DFT results

α-Al2O3 (R-3c), carbon substituting for oxygen next to nitrogen substituting for oxygen (C(O)–N(O)), in its lowest form at each charge by HSE06 hybrid DFT (remark: not checked against measurements) → relaxation volume ΔV_rel of the 0 charge state 6.6 Å³
diamond cubic Si (Fd-3m), substitutional silver dopant next to a hydrogen interstitial defect (Ag(Si)–H(i)), in its lowest form at each charge by r2SCAN meta-GGA → ΔV_rel (q = +1, EF = EV) 9.2 Å³, relaxation volume ΔV_rel of the +1 charge state, Fermi energy at the conduction band edge 6.4 Å³, min. slope of formation energy vs. (001) biaxial tensile strain across orientational variants of the defect, q = +1, EF = VBM -193 meV/%, upper bound over defect orientations of the formation energy change per unit tensile biaxial strain in the (001) plane, charge +1, Fermi level at VBM -9 meV/%, strain sensitivity of the defect formation energy under [110] uniaxial tensile stress, signed minimum over orientations (q = +1, Fermi level at VBM) -134 meV/%, max ∂E_form/∂ε for [110] uniaxial stress, tension positive, maximum taken over orientations, charge state q = +1, εF = VBM 19 meV/%
cubic diamond (C), substitutional magnesium dopant next to a substitutional sulfur dopant (Mg(C)–S(C)), in its lowest form at each charge by r2SCAN meta-GGA (remark: the spin is unsure) → ΔV_rel (q = +2, EF = EV) 17.0 Å³, relaxation volume ΔV_rel of the +2 charge state, Fermi energy at the conduction band edge 18.7 Å³, min. slope of formation energy vs. (001) biaxial tensile strain across orientational variants of the defect, q = +2, EF = VBM -877 meV/%, upper bound over defect orientations of the formation energy change per unit tensile biaxial strain in the (001) plane, charge +2, Fermi level at VBM -845 meV/%, strain sensitivity of the defect formation energy under [110] uniaxial tensile stress, signed minimum over orientations (q = +2, Fermi level at VBM) -518 meV/%, max ∂E_form/∂ε for [110] uniaxial stress, tension positive, maximum taken over orientations, charge state q = +2, εF = VBM -320 meV/%
monoclinic HfO2 (P21/c), In on Hf's site next to Si on Hf's site, in its lowest form at each charge by DD-r2SCAN (remark: not checked against measurements) → ΔV_rel (q = -1, EF = EV) 4.9 Å³, relaxation volume ΔV_rel of the -1 charge state, Fermi energy at the conduction band edge 3.6 Å³, sensitivity of the defect formation energy to biaxial tensile strain in the (001) plane, charge state -1, electron chemical potential at the VBM 29 meV/%, dE^f/dε under [100] uniaxial tension, charge state -1, EF = EV -115 meV/%
cubic Mo3 Si1 (Pm-3n), sulfur interstitial defect (S(i)), most stable site, S next to 1 Si and 4 Mo, host Si displaced off the lattice sites by r2SCAN meta-GGA (remark: rough, from a coarse k-mesh) → V_rel 20.2 Å³
4H-SiC (P63mc), As on Si's site next to Be on Si's site, in its lowest form at each charge by DD-r2SCAN (remark: not checked against measurements) → ΔV_rel (q = -1, EF = EV) 1.0 Å³, relaxation volume ΔV_rel of the -1 charge state, Fermi energy at the conduction band edge 0.5 Å³, sensitivity of the defect formation energy to biaxial tensile strain in the (001) plane, charge state -1, electron chemical potential at the VBM 6 meV/%, dE^f/dε under [100] uniaxial tension, charge state -1, EF = EV 2 meV/%
cuprite (Cu2O), zinc substituting for copper next to a hydrogen interstitial defect (Zn(Cu)–H(i)), in its lowest form at each charge by DD-r2SCAN (remark: not checked against measurements) → relaxation volume ΔV_rel of the 0 charge state 4.1 Å³, lower bound over defect orientations of the formation energy change per unit tensile biaxial strain in the (001) plane, defect charge 0 -30 meV/%, largest (most positive or least negative) strain derivative of the formation energy among defect orientations, (001) biaxial tension, q = 0 37 meV/%, strain derivative of the defect formation energy for uniaxial stress along [110] (tensile strain positive), charge state 0, minimum over defect orientations -10 meV/%, rate of change of the formation energy with uniaxial-stress tensile strain along [110], q = 0, highest value over orientations 15 meV/%
cubic BAs (F-43m), manganese substituting for boron (Mn(B)), in its lowest form at each charge by DD-r2SCAN (remark: not checked against measurements) → relaxation volume ΔV_rel of the 0 charge state 16.8 Å³, lower bound over defect orientations of the formation energy change per unit tensile biaxial strain in the (001) plane, defect charge 0 -323 meV/%, largest (most positive or least negative) strain derivative of the formation energy among defect orientations, (001) biaxial tension, q = 0 -188 meV/%, strain derivative of the defect formation energy for uniaxial stress along [110] (tensile strain positive), charge state 0, minimum over defect orientations -159 meV/%, rate of change of the formation energy with uniaxial-stress tensile strain along [110], q = 0, highest value over orientations -93 meV/%
α-quartz SiO2, aluminum substituting for silicon next to fluorine substituting for oxygen (Al(Si)–F(O)), in its lowest form at each charge by HSE06 hybrid DFT (remark: the pair may not be bound; energies and stresses disagree on it; not checked against measurements) → ΔV_rel (q = -2, EF = EV) 12.7 Å³, relaxation volume ΔV_rel of the -2 charge state, Fermi energy at the conduction band edge -20.9 Å³
diamond-cubic Ge, substitutional gallium dopant next to a substitutional nitrogen dopant (Ga(Ge)–N(Ge)), in its lowest form at each charge by HSE06 hybrid DFT → relaxation volume ΔV_rel of the 0 charge state -26.7 Å³, dE_f/dε for biaxial strain in the (001) plane, tension positive, q = 0 157 meV/%, strain derivative of the defect formation energy for uniaxial stress along [110] (tensile strain positive), charge state 0, minimum over defect orientations 75 meV/%, rate of change of the formation energy with uniaxial-stress tensile strain along [110], q = 0, highest value over orientations 78 meV/%
zinc-blende GaAs (F-43m), S on As's site next to a vacancy of Ga, in its lowest form at each charge by r2SCAN meta-GGA → ΔV_rel (q = -2, EF = EV) -16.9 Å³, relaxation volume ΔV_rel of the -2 charge state, Fermi energy at the conduction band edge -52.3 Å³, sensitivity of the defect formation energy to biaxial tensile strain in the (001) plane, charge state -2, electron chemical potential at the VBM 87 meV/%, strain sensitivity of the defect formation energy under [110] uniaxial tensile stress, signed minimum over orientations (q = -2, Fermi level at VBM) 36 meV/%, max ∂E_form/∂ε for [110] uniaxial stress, tension positive, maximum taken over orientations, charge state q = -2, εF = VBM 50 meV/%
rhombohedral LaAlO3 (R-3c), Zn on Al's site, in its lowest form at each charge by HSEsol (remark: rough, as the host's stress is far from linear; not checked against measurements) → ΔV_rel (q = -1, EF = EV) 8.9 Å³, relaxation volume ΔV_rel of the -1 charge state, Fermi energy at the conduction band edge 10.7 Å³, sensitivity of the defect formation energy to biaxial tensile strain in the (001) plane, charge state -1, electron chemical potential at the VBM -197 meV/%, dE^f/dε under [100] uniaxial tension, charge state -1, EF = EV -36 meV/%
cubic Pd (Fm-3m), argon interstitial defect (Ar(i)), another low site, Ar next to 6 Pd, host Pd displaced off the lattice sites, 1.38 Å from the nearest ideal Pd site by r2SCAN meta-GGA (remark: run without spin, though r2SCAN would give the crystal moments; rough, from a coarse k-mesh) → V_rel 33.5 Å³
sinoite (Si2N2O), carbon substituting for nitrogen next to phosphorus substituting for silicon (C(N)–P(Si)), in its lowest form at each charge by r2SCAN meta-GGA (remark: not checked against measurements) → relaxation volume ΔV_rel of the 0 charge state -0.8 Å³, dE_f/dε for biaxial strain in the (001) plane, tension positive, q = 0 31 meV/%, strain coefficient of the formation energy for uniaxial stress along [100], tension positive, charge state q = 0 26 meV/%
zinc-blende AlAs (F-43m), silicon substituting for aluminum next to silicon substituting for aluminum (Si(Al)–Si(Al)), in its lowest form at each charge by DD-r2SCAN (remark: not checked against measurements) → relaxation volume ΔV_rel of the 0 charge state -5.3 Å³, lower bound over defect orientations of the formation energy change per unit tensile biaxial strain in the (001) plane, defect charge 0 11 meV/%, largest (most positive or least negative) strain derivative of the formation energy among defect orientations, (001) biaxial tension, q = 0 35 meV/%, strain derivative of the defect formation energy for uniaxial stress along [110] (tensile strain positive), charge state 0, minimum over defect orientations -22 meV/%, rate of change of the formation energy with uniaxial-stress tensile strain along [110], q = 0, highest value over orientations 37 meV/%
monoclinic Ga2O3, beryllium substituting for gallium next to titanium substituting for gallium (Be(Ga)–Ti(Ga)), in its lowest form at each charge by r2SCAN meta-GGA (remark: not checked against measurements) → ΔV_rel (q = +1, EF = EV) -5.9 Å³, relaxation volume ΔV_rel of the +1 charge state, Fermi energy at the conduction band edge 1.3 Å³